{"formula": "gas-phase reaction Al(CH3CH(CH3)O)(CH3)2 + SiH(NH2)3 → AlH(CH3)2 + Si(NH2)3(OCH(CH3)2)", "case": "second reactant: a molecular model of a hydride on nitride; surface modeled: silicon nitride", "xc": "ωB97X-D3(BJ)", "d(Al–H) of the new bond in the first product [Å]": 1.59, "Mayer's bond order for the new aluminum-hydrogen bond in the first-listed product": 0.94, "q_Al (Hirshfeld, product 1) [e]": 0.55, "distance between the newly bonded Si and O atoms in the second product [Å]": 1.65, "Mayer bond order (MBO) of the newly formed Si–O bond in the second product": 1.15, "Hirshfeld charge of the silicon atom in the second product [e]": 0.48}
{"formula": "reactant adduct in the vapor-phase ligand-exchange step SiH₂I₂ + Al(C₂H₅)₃ → SiHI₂CH₂CH₃ + AlH(C₂H₅)₂", "case": "spin multiplicity 1", "xc": "ωB97X-D3(BJ)", "aluminum–hydrogen distance for the bond that the reaction forms [Å]": 3.29, "Al-H Mayer bond order (bond formed by the reaction)": 0.00}
{"formula": "gaseous AlH2(SMe)", "xc": "PBE0-D3(BJ)", "Al-H bond distance, center to ligand [Å]": 1.579, "Al-S bond distance, center to ligand [Å]": 2.167, "q(Al) of the central atom, IAO [e]": 0.68, "QTAIM atomic charge q(Al) at the central atom [e]": 2.22}
{"formula": "gaseous AlH2(OSiMe3)⁻", "case": "doublet, anion of: dihydrido(trimethylsiloxo)aluminium", "xc": "ωB97X-D3(BJ)", "distance from the aluminum centre to a ligand hydrogen atom [Å]": 1.635, "interatomic distance d(Al-O) [Å]": 1.782, "H–Al–H interatomic angle [deg]": 112, "smallest H–Al–O bond angle [deg]": 108, "∠(H–Al–O)_max [deg]": 110}
{"formula": "gaseous AlH(OSiMe3)⁻", "case": "singlet, anion of: hydrido(trimethylsiloxo)aluminium", "xc": "ωB97X-D3(BJ)", "distance from the aluminum centre to a ligand hydrogen atom [Å]": 1.731, "interatomic distance d(Al-O) [Å]": 1.798, "∠H–Al–O [deg]": 97}
{"formula": "gaseous AlH2Me⁻", "case": "doublet, anion of: dihydrido(methyl)aluminium", "xc": "ωB97X-D3(BJ)", "distance from the aluminum centre to a ligand hydrogen atom [Å]": 1.640, "interatomic distance d(Al-C) [Å]": 2.021, "∠C–Al–H [deg]": 111, "H–Al–H interatomic angle [deg]": 111}
{"formula": "gaseous AlH3(CO)⁻", "case": "doublet, anion of: carbonyltrihydridoaluminium", "xc": "ωB97X-D3(BJ)", "distance from the aluminum centre to a ligand hydrogen atom [Å]": 1.628, "interatomic distance d(Al-C) [Å]": 2.078, "smallest C–Al–H bond angle [deg]": 104, "∠(C–Al–H)_max [deg]": 112, "H-Al-H bond angle (min.) [deg]": 112, "largest ∠H–Al–H [deg]": 113}
{"formula": "gaseous AlH(NHMe)⁻", "case": "singlet, anion of: hydrido(methylamido)aluminium", "xc": "ωB97X-D3(BJ)", "distance from the aluminum centre to a ligand hydrogen atom [Å]": 1.706, "interatomic distance d(Al-N) [Å]": 1.853, "∠H–Al–N [deg]": 94}